Within optB88-vdW//rev-vdW-DF2, Ti(C2H4)F3* dissociation to TiF3* + C2H4* on Al3Ti(110)-Al (remark: the same calculation in rev-vdW-DF2 missed its lab check) is found to have an energy barrier for the surface reaction from the adsorbed initial state of 0.82 eV.
Ti(CH3)Cl3* → TiCl3* + CH3* on the Si-terminated C49-TiSi2(021) surface (a < c < b) was studied in rev-vdW-DF2 (remark: this method missed its lab check; DFT didn't follow the whole path), where its energy barrier for the surface reaction from the adsorbed initial state equals 0.43 eV and its energy of the activated complex relative to the reactant in the gas phase equals -0.02 eV.
Within RPBE//rev-vdW-DF2, the reaction Ru(EtCp)(dmpd)* → Ru(EtCp)* + dmpd* on Ru(0001) precovered with 5.0 H per nm² (1.59 nm² cell, dmpd: 2,4-dimethylpentadienyl) (remark: the search may have missed a lower arrangement of the layer; DFT didn't follow the whole path; the reactant is unbound in this method, so this means little) is found to have an energy barrier for the surface reaction from the adsorbed initial state of 1.19 eV.
the reaction CH3C(CH3)CH3* → CH3C(CH2)CH3* + H* on Mo/N-terminated β-Mo2N(001) was studied in RPBE//rev-vdW-DF2, where its energy barrier for the surface reaction from the adsorbed initial state equals 0.59 eV.
Within optB88-vdW//rev-vdW-DF2, CH3NH* → CH3N* + H* on Hf/N-terminated HfN(100) (remark: the same calculation in rev-vdW-DF2 missed its lab check; the program warned about an electronic state) is found to have an energy barrier for the surface reaction from the adsorbed initial state of 1.57 eV.
Within optB88-vdW//rev-vdW-DF2, decomposition of adsorbed CHC(CF3)O to adsorbed CF3CO and adsorbed CH on the Ir(211) surface (remark: the same calculation in rev-vdW-DF2 missed its lab check) is found to have an energy barrier for the surface reaction from the adsorbed initial state of 0.96 eV.
Within r2SCAN+rVV10//rev-vdW-DF2, the reaction MoH2(Cp)* → MoH2* + (Cp)* on Mo(321) (remark: the same calculation in rev-vdW-DF2 missed its lab check; the barrier may be far too high, as the path may not begin at the reactant's lowest pose; DFT didn't follow the whole path) is found to have an energy barrier for the surface reaction from the adsorbed initial state of 1.48 eV.
Within rev-vdW-DF2, CoSi2(110), Co/Si-terminated: cyclo[CH(SiCl)CHCHCHCH]* → cyclo[CH(Si)CHCHCHCH]* + Cl* (remark: this method missed its lab check) is found to have an energy barrier for the surface reaction from the adsorbed initial state of 0.58 eV.
the reaction Ta(NH2)I2* → Ta(NH2)I* + I* on N-terminated ε-TaN(10-11) was studied in rev-vdW-DF2 (remark: this method missed its lab check), where its energy barrier for the surface reaction from the adsorbed initial state equals 0.11 eV.
NO* dissociation to N* and O* on the Al/Ni-terminated NiAl(110) surface was studied in rev-vdW-DF2 (remark: this method missed its lab check), where its energy barrier for the surface reaction from the adsorbed initial state equals 0.24 eV.
the surface reaction N(CH3)3_ads → CH3N(CH2)CH3_ads + H_ads on single-crystal Cu(111) was studied in r2SCAN+rVV10//rev-vdW-DF2 (remark: the same calculation in rev-vdW-DF2 missed its lab check), where its energy barrier for the surface reaction from the adsorbed initial state equals 1.23 eV and its energy of the activated complex relative to the reactant in the gas phase equals 0.17 eV.
the splitting of adsorbed CN into C and N adatoms on Ni/Si-terminated NiSi(111) was studied in r2SCAN+rVV10//rev-vdW-DF2 (remark: the same calculation in rev-vdW-DF2 missed its lab check), where its energy barrier for the surface reaction from the adsorbed initial state equals 1.33 eV.